Relaxed structures from a DFT study of Ni at the coincidence interface of Ru(0001) with Ta-terminated WC-type TaN(0001)

They can include metastable forms and reference structures, such as a clean host or a free molecule. Learned potentials proposed many of the starting structures, and made any amorphous part.

A periodic cell (N39NiRu95Ta52), relaxed in r2SCAN with the first 42 atoms held:
187
Lattice="10.8172 0 0 -5.4086 9.368 0 -5.4086 3.1227 23.8692" pbc="T T T"
Ru -0.046 1.542 0.071
Ru 8.016 1.461 0.108
Ru 2.66 1.69 0.108
Ru -1.348 3.868 0.1
Ru 1.404 4 0.096
Ru -2.651 6.147 0.096
Ru -0.004 6.244 0.089
Ru 5.537 6.213 0.108
Ru 2.725 6.268 0.1
Ru -4.056 8.632 0.071
Ru -1.39 8.596 0.1
Ru 1.235 8.585 0.096
Ru 4.089 8.559 0.071
Ru 5.303 1.584 0.248
Ru 6.787 3.802 0.248
Ru 4.124 3.978 0.248
N 0.848 2.87 20.222
N -6.237 6.509 20.219
N -3.352 7.193 20.222
N 2.492 8.669 20.222
N -5.413 9.367 20.196
N -2.526 10.082 20.219
N -7.475 11.509 20.219
N 3.747 3.616 20.254
N -4.156 4.309 20.254
N -1.231 5.017 20.259
N 1.672 5.795 20.259
N -0.453 7.92 20.259
N 0.396 10.807 20.254
Ta 5.404 3.121 21.706
Ta -2.441 3.787 21.707
Ta 0.52 4.522 21.709
Ta 3.342 5.363 21.707
Ta -4.619 5.99 21.709
Ta -1.757 6.651 21.709
Ta 1.225 7.559 21.709
Ta -6.657 8.221 21.673
Ta -3.798 8.862 21.673
Ta -0.914 9.583 21.707
Ta -8.734 10.367 21.709
Ta -5.783 11.017 21.673
Ta -2.886 11.743 21.709
Ru -0.007 4.677 2.223
Ru -1.362 7.029 2.223
Ru 1.353 7.026 2.223
Ru -5.415 9.367 2.24
Ru -1.383 2.304 2.252
Ru 1.316 2.349 2.265
Ru 6.75 2.297 2.322
Ru 4.016 2.368 2.324
Ru -2.697 4.664 2.273
Ru 2.71 4.704 2.273
Ru 5.444 4.701 2.323
Ru -4.04 7.047 2.264
Ru 4.095 7.022 2.252
Ru 2.707 9.337 2.272
Ru -2.729 9.407 2.254
Ru -0.028 9.365 2.27
Ru -0.007 6.242 4.346
Ru 8.107 1.541 4.386
Ru -0.017 1.559 4.38
Ru 2.679 1.569 4.388
Ru 5.391 1.557 4.418
Ru -1.359 3.892 4.368
Ru 1.339 3.907 4.368
Ru 4.052 3.913 4.413
Ru 6.761 3.894 4.412
Ru -2.704 6.247 4.366
Ru 2.707 6.248 4.375
Ru 5.419 6.257 4.386
Ru -4.06 8.597 4.375
Ru -1.367 8.591 4.367
Ru 1.343 8.577 4.364
Ru 4.058 8.578 4.376
Ru -1.374 2.33 6.541
Ru 1.324 2.338 6.545
Ru 6.759 2.34 6.55
Ru -2.718 4.694 6.532
Ru -0.028 4.673 6.51
Ru 2.687 4.676 6.535
Ru -4.058 7.042 6.546
Ru -1.357 7.044 6.511
Ru 1.358 7.016 6.507
Ru 4.064 7.021 6.541
Ru -5.419 9.366 6.538
Ru -2.716 9.382 6.541
Ru 0.005 9.363 6.529
Ru 2.705 9.352 6.54
Ru 4.043 2.335 6.551
Ru 5.401 4.691 6.55
Ru -1.407 3.892 8.628
Ru 1.299 3.887 8.63
Ru -0.01 6.243 8.576
Ru 2.725 6.213 8.634
Ru -2.703 6.29 8.627
Ru -1.346 8.63 8.625
Ru 1.39 8.556 8.623
Ru -0.047 1.546 8.668
Ru 8.088 1.508 8.664
Ru 2.666 1.581 8.672
Ru 5.415 1.56 8.675
Ru 4.041 3.891 8.664
Ru 6.743 3.915 8.669
Ru 5.431 6.255 8.674
Ru -4.064 8.62 8.667
Ru 4.049 8.57 8.67
Ru -0.135 4.725 10.68
Ru 1.355 6.893 10.691
Ru -1.258 7.112 10.677
Ru -1.459 2.322 10.815
Ru 1.232 2.385 10.828
Ru 4.085 2.35 10.814
Ru 6.726 2.366 10.835
Ru 2.655 4.592 10.773
Ru 5.379 4.646 10.826
Ru -2.766 4.771 10.77
Ru 4.093 6.942 10.815
Ru -3.969 7.089 10.821
Ni 2.712 9.214 10.84
Ru -2.663 9.438 10.818
Ru 0.123 9.361 10.774
Ru -5.444 9.367 10.859
Ta 2.107 10.37 13.044
Ta 2.527 2.368 13.073
Ta 5.418 3.117 13.092
Ta -2.424 3.79 13.069
Ta 0.532 4.532 13.079
Ta 3.334 5.365 13.073
Ta -4.623 5.999 13.073
Ta -1.747 6.64 13.079
Ta 1.222 7.56 13.079
Ta -6.657 8.221 13.077
Ta -3.796 8.86 13.086
Ta -0.901 9.573 13.062
Ta -5.774 11.024 13.09
N 3.753 3.614 14.529
N -4.152 4.311 14.527
N -1.219 5.02 14.529
N 1.673 5.796 14.532
N -0.449 7.913 14.524
N 0.412 10.807 14.519
N -2.06 2.145 14.553
N 0.857 2.871 14.558
N 4.579 6.512 14.558
N -3.352 7.192 14.554
N 2.496 8.67 14.553
N -5.409 9.368 14.57
N -2.52 10.075 14.556
Ta -1.667 6.715 15.95
Ta 1.24 7.451 15.95
Ta -0.843 9.604 15.947
Ta 2.074 10.327 15.944
Ta 2.501 2.405 15.953
Ta 5.409 3.12 15.951
Ta -2.49 3.834 15.95
Ta 0.425 4.566 15.952
Ta 3.333 5.293 15.952
Ta -4.574 5.998 15.954
Ta -6.661 8.171 15.956
Ta -3.748 8.881 15.958
Ta -5.82 11.049 15.958
N 0.839 2.889 17.39
N 3.746 3.608 17.391
N -4.157 4.316 17.39
N -1.243 5.039 17.391
N 1.663 5.772 17.392
N -6.241 6.484 17.389
N -3.327 7.194 17.389
N -0.425 7.922 17.39
N 2.484 8.65 17.387
N -5.411 9.367 17.385
N -2.497 10.089 17.388
N 0.408 10.806 17.388
N -7.493 11.527 17.387
Ta 5.406 3.121 18.831
Ta -2.492 3.835 18.827
Ta 0.422 4.567 18.833
Ta 3.328 5.293 18.828
Ta -4.576 5.997 18.825
Ta -1.667 6.715 18.832
Ta 1.237 7.45 18.832
Ta -6.663 8.169 18.813
Ta -3.748 8.882 18.813
Ta -0.844 9.604 18.826
Ta -8.747 10.327 18.823
Ta -5.823 11.049 18.813
Ta -2.911 11.775 18.825

A periodic cell (N39NiRu95Ta52), relaxed in r2SCAN with the first 42 atoms held:
187
Lattice="10.8172 0 0 -5.4086 9.368 0 -5.4086 3.1227 23.8692" pbc="T T T"
Ru -0.046 1.542 0.071
Ru 8.016 1.461 0.108
Ru 2.66 1.69 0.108
Ru -1.348 3.868 0.1
Ru 1.404 4 0.096
Ru -2.651 6.147 0.096
Ru -0.004 6.244 0.089
Ru 5.537 6.213 0.108
Ru 2.725 6.268 0.1
Ru -4.056 8.632 0.071
Ru -1.39 8.596 0.1
Ru 1.235 8.585 0.096
Ru 4.089 8.559 0.071
Ru 5.303 1.584 0.248
Ru 6.787 3.802 0.248
Ru 4.124 3.978 0.248
N 0.848 2.87 20.222
N -6.237 6.509 20.219
N -3.352 7.193 20.222
N 2.492 8.669 20.222
N -5.413 9.367 20.196
N -2.526 10.082 20.219
N -7.475 11.509 20.219
N 3.747 3.616 20.254
N -4.156 4.309 20.254
N -1.231 5.017 20.259
N 1.672 5.795 20.259
N -0.453 7.92 20.259
N 0.396 10.807 20.254
Ta 5.404 3.121 21.706
Ta -2.441 3.787 21.707
Ta 0.52 4.522 21.709
Ta 3.342 5.363 21.707
Ta -4.619 5.99 21.709
Ta -1.757 6.651 21.709
Ta 1.225 7.559 21.709
Ta -6.657 8.221 21.673
Ta -3.798 8.862 21.673
Ta -0.914 9.583 21.707
Ta -8.734 10.367 21.709
Ta -5.783 11.017 21.673
Ta -2.886 11.743 21.709
Ru -0.006 4.678 2.223
Ru -1.359 7.029 2.223
Ru 1.354 7.025 2.223
Ru -5.412 9.367 2.241
Ru -1.381 2.305 2.253
Ru 6.751 2.297 2.323
Ru 1.317 2.35 2.264
Ru 4.018 2.369 2.323
Ru -2.695 4.664 2.279
Ru 2.711 4.703 2.278
Ru 5.447 4.7 2.324
Ru -4.037 7.047 2.264
Ru 4.096 7.021 2.254
Ru 2.708 9.335 2.264
Ru -2.726 9.406 2.253
Ru -0.026 9.365 2.278
Ru 8.111 1.54 4.385
Ru -0.013 1.558 4.375
Ru 2.683 1.569 4.385
Ru 5.395 1.555 4.412
Ru -1.353 3.89 4.37
Ru 1.339 3.905 4.37
Ru 4.055 3.913 4.413
Ru 6.767 3.893 4.413
Ru -0.003 6.243 4.35
Ru -2.699 6.25 4.37
Ru 2.71 6.251 4.37
Ru 5.422 6.255 4.386
Ru -4.056 8.596 4.375
Ru -1.366 8.588 4.369
Ru 1.351 8.574 4.37
Ru 4.06 8.577 4.375
Ru -1.367 2.329 6.537
Ru 1.334 2.338 6.544
Ru 4.047 2.337 6.547
Ru 6.764 2.337 6.546
Ru -2.709 4.692 6.532
Ru -0.016 4.691 6.501
Ru 2.695 4.676 6.532
Ru 5.407 4.69 6.546
Ru -4.053 7.039 6.544
Ru -1.339 7.032 6.503
Ru 1.349 7.008 6.502
Ru 4.07 7.02 6.537
Ru -5.411 9.367 6.535
Ru -2.71 9.382 6.537
Ru 0.006 9.365 6.532
Ru 2.711 9.354 6.544
Ni -0.001 6.243 8.524
Ru -1.393 3.889 8.633
Ru 1.308 3.902 8.626
Ru 2.733 6.216 8.633
Ru -2.685 6.28 8.625
Ru 1.371 8.548 8.626
Ru -1.344 8.625 8.634
Ru -0.03 1.546 8.663
Ru 8.106 1.528 8.67
Ru 2.677 1.578 8.67
Ru 5.416 1.56 8.664
Ru 4.05 3.892 8.664
Ru 6.752 3.909 8.664
Ru 5.437 6.255 8.669
Ru -4.057 8.617 8.662
Ru 4.08 8.569 8.662
Ru -0.112 4.768 10.637
Ru 1.332 6.885 10.638
Ru -1.224 7.074 10.636
Ru -1.435 2.344 10.819
Ru 1.251 2.388 10.816
Ru 4.097 2.35 10.822
Ru 6.729 2.372 10.822
Ru 2.668 4.598 10.764
Ru 5.394 4.64 10.821
Ru -2.76 4.754 10.764
Ru 4.095 6.952 10.821
Ru -3.966 7.086 10.815
Ru 2.711 9.256 10.816
Ru -2.663 9.434 10.82
Ru 0.089 9.376 10.767
Ru -5.41 9.366 10.852
Ta 2.518 2.369 13.072
Ta 5.404 3.122 13.096
Ta -2.441 3.798 13.073
Ta 0.516 4.511 13.055
Ta 3.332 5.357 13.073
Ta -4.622 5.998 13.071
Ta -1.766 6.66 13.055
Ta 1.236 7.562 13.055
Ta -6.657 8.22 13.09
Ta -3.799 8.863 13.09
Ta -0.904 9.579 13.074
Ta 2.09 10.366 13.072
Ta -5.783 11.017 13.09
N 3.746 3.615 14.531
N -4.157 4.311 14.531
N -1.228 5.024 14.514
N 1.664 5.795 14.515
N -0.449 7.914 14.514
N 0.398 10.807 14.531
N -2.063 2.145 14.558
N 0.849 2.868 14.553
N 4.576 6.511 14.558
N -3.355 7.193 14.553
N 2.492 8.671 14.553
N -5.413 9.367 14.577
N -2.525 10.077 14.558
Ta -2.494 3.835 15.95
Ta 0.42 4.568 15.942
Ta 3.327 5.293 15.95
Ta -1.668 6.715 15.942
Ta 1.235 7.449 15.942
Ta 2.495 2.406 15.954
Ta 5.404 3.121 15.955
Ta -4.578 5.999 15.954
Ta -6.665 8.169 15.96
Ta -3.751 8.882 15.96
Ta -0.847 9.604 15.95
Ta 2.07 10.328 15.954
Ta -5.824 11.049 15.96
N 0.835 2.891 17.388
N 3.743 3.609 17.391
N -4.16 4.317 17.391
N -1.245 5.04 17.387
N 1.659 5.772 17.387
N -6.244 6.483 17.389
N -3.328 7.194 17.388
N -0.427 7.921 17.387
N 2.481 8.648 17.388
N -5.413 9.367 17.387
N -2.5 10.089 17.389
N 0.404 10.807 17.392
N -7.495 11.528 17.389
Ta 5.404 3.121 18.832
Ta -2.493 3.835 18.827
Ta 0.42 4.568 18.83
Ta 3.326 5.293 18.827
Ta -4.577 5.998 18.825
Ta -1.668 6.714 18.829
Ta 1.235 7.45 18.83
Ta -6.665 8.169 18.814
Ta -3.75 8.882 18.814
Ta -0.846 9.604 18.827
Ta -8.748 10.327 18.825
Ta -5.824 11.05 18.814
Ta -2.913 11.775 18.825

A slab (N39NiRu96Ta52, net moment 3.4 μB), relaxed in r2SCAN with the first 42 atoms held:
188
Lattice="10.8172 0 0 -5.4086 9.368 0 0 0 34.49" pbc="T T F"
N 2.883 0.714 13.628
N 8.751 2.142 13.628
N 0.848 2.871 13.631
N 4.58 6.51 13.628
N -3.352 7.194 13.631
N 2.492 8.67 13.631
N 5.404 9.367 13.605
N 5.805 1.44 13.663
N 3.747 3.616 13.663
N 6.661 4.31 13.663
N -1.231 5.018 13.668
N 1.672 5.795 13.668
N -0.453 7.921 13.668
Ta 4.495 0.215 15.116
Ta 7.492 1 15.118
Ta -0.374 1.65 15.082
Ta 2.523 2.375 15.118
Ta 5.404 3.122 15.115
Ta 8.376 3.787 15.116
Ta 0.52 4.523 15.118
Ta 3.342 5.363 15.116
Ta 6.198 5.991 15.118
Ta -1.757 6.651 15.118
Ta 1.225 7.56 15.118
Ta 4.16 8.221 15.082
Ta -3.798 8.863 15.082
Ru 4.09 2.314 17.349
Ru 6.762 2.387 17.349
Ru 5.362 4.665 17.349
Ru 2.726 0.024 17.378
Ru 1.235 2.34 17.374
Ru 9.427 2.351 17.378
Ru 2.607 4.584 17.386
Ru -2.748 4.813 17.386
Ru 4.06 6.991 17.378
Ru -4.005 7.124 17.374
Ru 0.128 9.337 17.386
Ru 2.757 9.27 17.374
Ru 5.404 9.367 17.368
Ru -0.106 4.707 17.526
Ru 1.378 6.925 17.526
Ru -1.285 7.102 17.526
Ni 4.573 6.482 4.743
Ta 4.573 0.239 6.505
Ta 7.478 0.963 6.506
Ta -0.42 1.683 6.502
Ta 2.492 2.396 6.506
Ta 5.405 3.12 6.502
Ta 8.319 3.841 6.508
Ta 0.41 4.564 6.508
Ta 3.309 5.268 6.492
Ta 6.258 5.997 6.49
Ta -1.663 6.728 6.508
Ta 1.242 7.446 6.501
Ta 4.149 8.186 6.486
Ta -3.746 8.888 6.495
N 0.001 0.009 7.965
N 2.906 0.716 7.963
N 5.816 1.445 7.967
N 8.731 2.163 7.969
N 0.828 2.883 7.969
N 3.74 3.591 7.973
N 6.659 4.312 7.973
N -1.25 5.043 7.973
N 1.649 5.764 7.974
N 4.572 6.484 7.954
N -3.32 7.208 7.969
N -0.416 7.926 7.967
N 2.48 8.654 7.97
Ta 4.571 0.24 9.365
Ta 7.482 0.961 9.364
Ta -0.419 1.681 9.358
Ta 2.493 2.402 9.364
Ta 5.404 3.122 9.367
Ta 8.317 3.841 9.368
Ta 0.414 4.564 9.368
Ta 3.325 5.285 9.363
Ta 6.237 6.003 9.36
Ta -1.667 6.723 9.367
Ta 1.243 7.447 9.366
Ta 4.156 8.166 9.354
Ta -3.748 8.885 9.355
N 2.908 0.72 10.797
N 5.816 1.441 10.806
N 8.732 2.16 10.799
N 0.832 2.886 10.799
N 3.742 3.606 10.806
N 6.655 4.32 10.807
N -1.249 5.042 10.809
N 1.661 5.769 10.807
N 4.574 6.484 10.793
N -3.33 7.2 10.798
N -0.423 7.925 10.806
N 2.487 8.648 10.798
N 5.405 9.367 10.787
Ta 4.564 0.237 12.241
Ta 7.479 0.96 12.237
Ta -0.416 1.681 12.222
Ta 2.495 2.406 12.236
Ta 5.404 3.122 12.245
Ta 8.323 3.837 12.242
Ta 0.42 4.567 12.246
Ta 3.326 5.293 12.239
Ta 6.24 6 12.235
Ta -1.669 6.717 12.246
Ta 1.237 7.451 12.245
Ta 4.154 8.169 12.219
Ta -3.75 8.883 12.221
Ru 1.349 0.782 19.501
Ru 4.093 0.776 19.524
Ru 6.779 0.801 19.535
Ru 9.456 0.782 19.501
Ru -0.031 3.121 19.549
Ru 2.703 3.091 19.535
Ru 5.402 3.123 19.513
Ru 8.089 3.162 19.525
Ru 4.024 5.43 19.525
Ru 6.725 5.476 19.535
Ru -2.7 7.829 19.548
Ru 2.711 7.787 19.548
Ru 5.402 7.803 19.501
Ru 1.34 5.42 19.598
Ru -1.394 5.492 19.597
Ru 0.035 7.823 19.597
Ru 2.701 0.01 21.641
Ru 8.116 0.001 21.64
Ru 10.811 -0.001 21.621
Ru 1.341 2.333 21.64
Ru 4.055 2.337 21.641
Ru 6.755 2.347 21.641
Ru 9.447 2.339 21.641
Ru 5.396 4.681 21.641
Ru 4.058 7.017 21.64
Ru 6.749 7.034 21.64
Ru 5.415 0.015 21.652
Ru -0.019 4.677 21.678
Ru 2.705 4.664 21.653
Ru 8.086 4.687 21.653
Ru -1.358 7.04 21.678
Ru 1.357 7.018 21.677
Ru 1.342 0.779 23.798
Ru 4.05 0.781 23.805
Ru 6.756 0.783 23.807
Ru 9.46 0.782 23.799
Ru -0.01 3.118 23.802
Ru 2.695 3.119 23.807
Ru 5.4 3.124 23.796
Ru 8.104 3.126 23.805
Ru -1.366 5.465 23.807
Ru 1.346 5.461 23.807
Ru 4.045 5.464 23.805
Ru 6.748 5.468 23.807
Ru -2.717 7.811 23.802
Ru -0.006 7.812 23.807
Ru 2.701 7.809 23.802
Ru 5.398 7.81 23.798
Ru 2.694 0.002 25.942
Ru 5.399 0.002 25.942
Ru 8.105 -0.001 25.941
Ru 10.808 0 25.942
Ru 1.341 2.341 25.941
Ru 4.048 2.344 25.942
Ru 6.749 2.343 25.942
Ru 9.454 2.341 25.942
Ru -0.01 4.683 25.945
Ru 2.696 4.684 25.942
Ru 5.4 4.683 25.942
Ru 8.101 4.683 25.942
Ru -1.363 7.028 25.945
Ru 1.344 7.026 25.945
Ru 4.049 7.027 25.942
Ru 6.751 7.029 25.941
Ru 1.344 0.782 27.987
Ru 4.05 0.785 27.988
Ru 6.751 0.781 27.989
Ru 9.455 0.781 27.987
Ru -0.011 3.124 27.986
Ru 2.695 3.125 27.989
Ru 5.399 3.124 27.99
Ru 8.1 3.123 27.988
Ru -1.363 5.466 27.986
Ru 1.343 5.463 27.986
Ru 4.05 5.462 27.988
Ru 6.753 5.465 27.989
Ru -2.713 7.809 27.986
Ru -0.007 7.809 27.986
Ru 2.696 7.806 27.986
Ru 5.401 7.806 27.987

A slab (N39NiRu96Ta52, net moment 3.7 μB), relaxed in r2SCAN with the first 42 atoms held:
188
Lattice="10.8172 0 0 -5.4086 9.368 0 0 0 34.49" pbc="T T F"
N 2.883 0.714 13.628
N 8.751 2.142 13.628
N 0.848 2.871 13.631
N 4.58 6.51 13.628
N -3.352 7.194 13.631
N 2.492 8.67 13.631
N 5.404 9.367 13.605
N 5.805 1.44 13.663
N 3.747 3.616 13.663
N 6.661 4.31 13.663
N -1.231 5.018 13.668
N 1.672 5.795 13.668
N -0.453 7.921 13.668
Ta 4.495 0.215 15.116
Ta 7.492 1 15.118
Ta -0.374 1.65 15.082
Ta 2.523 2.375 15.118
Ta 5.404 3.122 15.115
Ta 8.376 3.787 15.116
Ta 0.52 4.523 15.118
Ta 3.342 5.363 15.116
Ta 6.198 5.991 15.118
Ta -1.757 6.651 15.118
Ta 1.225 7.56 15.118
Ta 4.16 8.221 15.082
Ta -3.798 8.863 15.082
Ru 4.09 2.314 17.349
Ru 6.762 2.387 17.349
Ru 5.362 4.665 17.349
Ru 2.726 0.024 17.378
Ru 1.235 2.34 17.374
Ru 9.427 2.351 17.378
Ru 2.607 4.584 17.386
Ru -2.748 4.813 17.386
Ru 4.06 6.991 17.378
Ru -4.005 7.124 17.374
Ru 0.128 9.337 17.386
Ru 2.757 9.27 17.374
Ru 5.404 9.367 17.368
Ru -0.106 4.707 17.526
Ru 1.378 6.925 17.526
Ru -1.285 7.102 17.526
Ni -0.003 6.245 4.802
Ta 4.568 0.256 6.493
Ta 7.483 0.966 6.511
Ta -0.415 1.684 6.504
Ta 2.499 2.4 6.511
Ta 5.405 3.122 6.511
Ta 8.305 3.83 6.493
Ta 0.431 4.499 6.492
Ta 3.341 5.279 6.493
Ta 6.232 6 6.511
Ta -1.733 6.741 6.492
Ta 1.29 7.493 6.492
Ta 4.152 8.169 6.505
Ta -3.748 8.881 6.505
N 10.813 -0.001 7.967
N 2.91 0.723 7.967
N 5.818 1.444 7.971
N 8.73 2.161 7.967
N 0.836 2.862 7.979
N 3.745 3.603 7.971
N 6.651 4.319 7.971
N -1.257 5.037 7.954
N 1.668 5.763 7.954
N 4.574 6.482 7.967
N -3.353 7.209 7.979
N -0.423 7.933 7.954
N 2.506 8.663 7.979
Ta 4.572 0.238 9.363
Ta 7.483 0.963 9.368
Ta -0.419 1.681 9.361
Ta 2.495 2.402 9.368
Ta 5.405 3.122 9.371
Ta 8.319 3.843 9.363
Ta 0.414 4.565 9.36
Ta 3.323 5.286 9.363
Ta 6.236 6.002 9.368
Ta -1.668 6.723 9.36
Ta 1.242 7.447 9.36
Ta 4.156 8.167 9.361
Ta -3.749 8.886 9.361
N 10.813 -0.001 10.788
N 2.909 0.721 10.798
N 5.816 1.44 10.807
N 8.732 2.162 10.798
N 0.832 2.887 10.799
N 3.742 3.607 10.807
N 6.656 4.319 10.807
N -1.248 5.042 10.801
N 1.66 5.768 10.801
N 4.573 6.484 10.798
N -3.33 7.199 10.799
N -0.423 7.924 10.801
N 2.486 8.647 10.799
Ta 4.564 0.237 12.24
Ta 7.479 0.96 12.238
Ta -0.416 1.682 12.223
Ta 2.495 2.407 12.238
Ta 5.404 3.122 12.247
Ta 8.324 3.837 12.24
Ta 0.42 4.567 12.243
Ta 3.326 5.293 12.24
Ta 6.24 5.999 12.238
Ta -1.668 6.717 12.243
Ta 1.237 7.45 12.243
Ta 4.154 8.169 12.222
Ta -3.75 8.883 12.223
Ru 1.35 0.782 19.501
Ru 4.095 0.776 19.524
Ru 6.781 0.8 19.535
Ru 9.457 0.782 19.501
Ru -0.029 3.121 19.549
Ru 2.705 3.091 19.535
Ru 5.404 3.123 19.513
Ru 8.091 3.162 19.525
Ru 4.025 5.43 19.525
Ru 6.726 5.476 19.535
Ru -2.699 7.829 19.548
Ru 2.713 7.787 19.548
Ru 5.403 7.803 19.501
Ru 1.341 5.42 19.598
Ru -1.393 5.492 19.597
Ru 0.036 7.823 19.597
Ru 2.704 0.01 21.641
Ru 8.119 0 21.64
Ru 1.344 2.332 21.64
Ru 4.057 2.337 21.641
Ru 6.758 2.347 21.641
Ru 9.45 2.338 21.641
Ru 5.399 4.681 21.641
Ru 4.061 7.017 21.64
Ru 6.752 7.033 21.64
Ru 5.405 9.367 21.621
Ru 5.418 0.015 21.652
Ru -0.016 4.677 21.678
Ru 2.708 4.663 21.653
Ru 8.089 4.686 21.653
Ru -1.355 7.039 21.678
Ru 1.36 7.018 21.677
Ru 1.346 0.778 23.798
Ru 4.054 0.78 23.805
Ru 6.76 0.783 23.807
Ru 9.464 0.781 23.799
Ru -0.006 3.117 23.802
Ru 2.699 3.118 23.807
Ru 5.404 3.123 23.796
Ru 8.108 3.125 23.805
Ru -1.362 5.465 23.807
Ru 1.35 5.461 23.807
Ru 4.049 5.464 23.805
Ru 6.752 5.468 23.807
Ru -2.713 7.81 23.802
Ru -0.002 7.811 23.807
Ru 2.705 7.808 23.802
Ru 5.402 7.809 23.798
Ru 2.699 0.001 25.942
Ru 5.404 0.001 25.942
Ru 10.813 -0.001 25.942
Ru 1.346 2.34 25.941
Ru 4.053 2.343 25.942
Ru 6.754 2.342 25.942
Ru 9.459 2.34 25.942
Ru -0.005 4.682 25.945
Ru 2.701 4.683 25.942
Ru 5.405 4.682 25.942
Ru 8.106 4.682 25.942
Ru -1.358 7.027 25.945
Ru 1.349 7.026 25.945
Ru 4.054 7.026 25.942
Ru 6.756 7.028 25.941
Ru 2.702 9.367 25.941
Ru 1.349 0.781 27.987
Ru 4.055 0.784 27.988
Ru 6.756 0.78 27.989
Ru 9.461 0.78 27.987
Ru -0.006 3.123 27.986
Ru 2.7 3.124 27.989
Ru 5.405 3.123 27.99
Ru 8.106 3.122 27.988
Ru -1.358 5.465 27.986
Ru 1.349 5.462 27.986
Ru 4.055 5.462 27.988
Ru 6.759 5.464 27.989
Ru -2.707 7.808 27.986
Ru -0.001 7.808 27.986
Ru 2.701 7.805 27.986
Ru 5.406 7.805 27.987
